DFT results

* monoclinic RePO₃Cl₆ (P2₁/c, #14): r²SCAN+rVV10 formation energy -1.23 eV per atom
* monoclinic MnPd₃In (C2/c, #15): r²SCAN formation energy -0.51 eV per atom
* monoclinic Cu₆Ge₅ (C2/c, #15): r²SCAN formation energy 0.11 eV per atom
* tetragonal CuMnTaO₆ (P4₂nm, #102): r²SCAN+U formation energy -1.95 eV per atom